crystal  space group  case  functional  result
cubic BaCaY4O8  F-43m, No. 216  -  PBEsol  lowest zone-center optical phonon frequency (negative if imaginary) 101.0 cm-1; direction-averaged optical dielectric constant 3.885; long-wavelength index of refraction (isotropic average) 1.971; birefringence Δn (ne − no) 0.000
phenanthrene (C14H10)  -  at 1.5 GPa  HSE06+D3(BJ)  lowest zone-center optical phonon frequency (negative if imaginary) 40.15 cm-1
tetragonal Co3Ni  P4/mmm, No. 123  -  PBEsol  lowest zone-center optical phonon frequency (negative if imaginary) 160.1 cm-1
tetragonal Hf2Zr3N5  I4/mmm, No. 139  -  SevenNet-0 (machine-learned potential)  lowest zone-center optical phonon frequency (negative if imaginary) 69.63 cm-1
tetragonal Ru2CoPt4Ag  P4/mmm, No. 123  -  PET-OMat-S (machine-learned potential)  lowest zone-center optical phonon frequency (negative if imaginary) 78.61 cm-1
tetragonal Pd4InSn2Sb  I4/mmm, No. 139  -  PBEsol  lowest zone-center optical phonon frequency (negative if imaginary) -108.5 cm-1
rhombohedral Ba2BiI  R-3m, No. 166  -  PET-OMAD-S (machine-learned potential)  lowest zone-center optical phonon frequency (negative if imaginary) 50.71 cm-1
Na2H11PO8  Pmn21  +3% uniaxial strain along [100], other dimensions held  r²SCAN+D3(BJ)  lowest zone-center optical phonon frequency (negative if imaginary) 56.98 cm-1
Co2PtPd  P4/mmm  -  r2SCAN  lowest zone-center optical phonon frequency (negative if imaginary) 57.65 cm-1
rhombohedral Hf3Fe4Sn  R-3m, No. 166  -  rVV10  lowest zone-center optical phonon frequency (negative if imaginary) 117.5 cm-1
trigonal Co2Sn3  P-3m1, No. 164  -  SevenNet-0 (machine-learned potential)  lowest zone-center optical phonon frequency (negative if imaginary) 81.62 cm-1
rhombohedral BaLi4As2  R-3m, No. 166  -  PET-OMat-S (machine-learned potential)  lowest zone-center optical phonon frequency (negative if imaginary) 73.86 cm-1
tetragonal MgHfRh4Zn2  P4/mmm, No. 123  -  PET-MAD-S 1.6 (machine-learned potential)  lowest zone-center optical phonon frequency (negative if imaginary) 97.41 cm-1
orthorhombic Fe3PtNi4  Pmmm, No. 47  -  PET-OMat-S (machine-learned potential)  lowest zone-center optical phonon frequency (negative if imaginary) 93.69 cm-1
tetragonal Ba2AgMg4Al3  P-4m2, No. 115  -  PBEsol  lowest zone-center optical phonon frequency (negative if imaginary) -53.88 cm-1
Ba2BiTaO6  R-3  at 9 GPa  PBEsol  lowest zone-center optical phonon frequency (negative if imaginary) 30.68 cm-1; direction-averaged optical dielectric constant 5.739; long-wavelength index of refraction (isotropic average) 2.396; birefringence Δn (ne − no) -0.032